Q: What does DFT (r2SCAN) give for CaZrN2 in P4/nmm?
A: The ΔEf is -1.56 eV per atom.

Q: What does BLYP give for CaSb in P63/mmc?
A: The ΔEf is -1.04 eV per atom.

Q: What does DFT-LDA give for LaScGa2 in P4/mmm (remark: doubtful: it includes the strain energy of another functional's geometry)?
A: The ΔEf is -0.61 eV per atom.

Q: What does rev-vdW-DF2 give for Sr2Mg2Pt2Si3Ge in C2 (remark: doubtful: it includes the strain energy of another functional's geometry)?
A: The ΔEf is -0.66 eV per atom.

Q: What does hybrid DFT (HSE06) give for Sc2PdAl3 in R-3m?
A: The ΔEf is -0.79 eV per atom.

Q: What does AM05 give for GaAl3P3Sb in Amm2?
A: The ΔEf is -0.35 eV per atom.

Q: What does DFT (PBEsol) give for Zn3Y6Al2In in Immm?
A: The ΔEf is -0.42 eV per atom.

Q: What does MS0 give for Li5PSe in P4/mmm?
A: The ΔEf is -0.99 eV per atom.

Task: estimate the PET-MAD-S 1.6 (machine-learned potential) result for Sb3AlN3As in Pm.
Answer: ΔEf 0.00 eV per atom

Task: estimate the PET-MAD-S 1.6+D3(BJ) (machine-learned potential) result for PoTe3Se8 in C2.
Answer: ΔEf -0.01 eV per atom

Q: What does TM give for chalcopyrite copper aluminum diselenide?
A: The ΔEf is -0.54 eV per atom.

Q: What does DFT (PBEsol) give for TaWNi in Ima2?
A: The ΔEf is -0.11 eV per atom.